Computed values

MoCrRh2 (space group I4/mmm) was studied in DFT-r2SCAN, where its ⟨ε2^inter⟩ (800–2500 nm) equals 54.

Within DFT-r2SCAN, NbCrCo (space group Imma) is found to have a ⟨ε2^inter⟩ (800–2500 nm) of 53.

Within DFT-r2SCAN, La2RhPt (space group Amm2) is found to have a ⟨ε2^inter⟩ (800–2500 nm) of 24.

Within DFT-r2SCAN, BaCaPt2Sn2 (space group P-3m1) is found to have a ⟨ε2^inter⟩ (800–2500 nm) of 16.

Within DFT-r2SCAN, Zr10GeBi6 (space group P-31m) is found to have a ⟨ε2^inter⟩ (800–2500 nm) of 38.

Within DFT-r2SCAN, V12Al3C8 (space group P63/mcm) is found to have a ⟨ε2^inter⟩ (800–2500 nm) of 34.

Within DFT-r2SCAN, ZrNiSi (space group P21/m) is found to have a ⟨ε2^inter⟩ (800–2500 nm) of 28.

Within DFT-r2SCAN, ZrIr4Zn2Sn (space group P4/mmm) is found to have a ⟨ε2^inter⟩ (800–2500 nm) of 36.

La2Ir2Te (space group P63/mmc) was studied in r²SCAN+rVV10, where its ⟨ε2^inter⟩ (800–2500 nm) equals 13.

HfRhZn2 (space group Pmmn) was studied in DFT-r2SCAN, where its ⟨ε2^inter⟩ (800–2500 nm) equals 18.

Within r²SCAN+rVV10, SrZrAs2 (space group R-3m) is found to have a ⟨ε2^inter⟩ (800–2500 nm) of 12.

Within DFT-r2SCAN, TaW6Mo5 (space group Immm) is found to have a ⟨ε2^inter⟩ (800–2500 nm) of 31.

Within DFT-r2SCAN, HfZrPt (space group Pnma) is found to have a ⟨ε2^inter⟩ (800–2500 nm) of 34.

Within DFT-r2SCAN, Pt4B (space group I41/amd) is found to have a ⟨ε2^inter⟩ (800–2500 nm) of 42.

Au2CuSi (space group Imm2) was studied in DFT-r2SCAN, where its ⟨ε2^inter⟩ (800–2500 nm) equals 38.

Within DFT-r2SCAN, TlMo6Se8 (space group R-3) is found to have a ⟨ε2^inter⟩ (800–2500 nm) of 8.3.

ScPd8Ga2 (space group C2/m) was studied in DFT-r2SCAN, where its ⟨ε2^inter⟩ (800–2500 nm) equals 41.

Within DFT-r2SCAN, Sc5CoRu4 (space group P4/mmm) is found to have a ⟨ε2^inter⟩ (800–2500 nm) of 24.

LaRu2CP (space group Cmcm) was studied in DFT-r2SCAN, where its ⟨ε2^inter⟩ (800–2500 nm) equals 33.

TiPdCuAu (space group I-4m2) was studied in DFT-r2SCAN, where its ⟨ε2^inter⟩ (800–2500 nm) equals 25.

Sc3Sn4 (space group Cmcm) was studied in DFT-r2SCAN, where its ⟨ε2^inter⟩ (800–2500 nm) equals 37.

Os4Al13 (space group C2/m) was studied in DFT-r2SCAN, where its ⟨ε2^inter⟩ (800–2500 nm) equals 12.

Within DFT-r2SCAN, ZrZn11Al (space group C2/m) is found to have a ⟨ε2^inter⟩ (800–2500 nm) of 32.

Within DFT-r2SCAN, RhIrPt2 (space group Pmm2) is found to have a ⟨ε2^inter⟩ (800–2500 nm) of 109.